orthorhombic Sb2Se3, nanosheet, 1 monolayer / LDA / electron affinity 4.51 eV [measured: Sb2Se3 (Pnma): electron affinity = 4.15 eV]
Zr4N4Cl3I, nanosheet / r2SCAN+D3(BJ)-ATM (remark: doubtful) / electron affinity 4.58 eV
rock salt PbSe(110) slab, thickness t = 10.8 Å / revPBE / electron affinity 3.96 eV [measured: PbSe (Fm-3m): electron affinity = 4.2 eV]
Ga2AlP2Sb(11-20) slab [P3m1], thickness t = 8.1 Å / HSE03 / electron affinity 3.91 eV